Calculated properties

| compound | symmetry | case | method | remark | isotropic component of the aluminum-27 hyperfine interaction [MHz] | ²⁷Al anisotropic hyperfine constant b (A∥ = a + 2b) [MHz] |
|---|---|---|---|---|---|---|
| alpha-Al2O3 | R-3c | interstitial H next to interstitial O, charge 0, spin 1/2, about C1 symmetry, nucleus: Al with 6 O at 1.80 to 2.24 Å, 1.8 Å from the atom with the most spin | DD-PBE0 on HSE06 geometries | this charge is never the stable one; the isotropic part lacks core polarization | -16.3 | 1.21 |